First-principles data

Q: What does HSE06+D3(BJ) give for ZrTiGe2O8 [Immm] (remark: doubtful: it includes the strain energy of another functional's geometry)?
A: The energy of mixing from TiGeO4 and ZrGeO4 in the Cmmm structure is 7.821 meV/atom.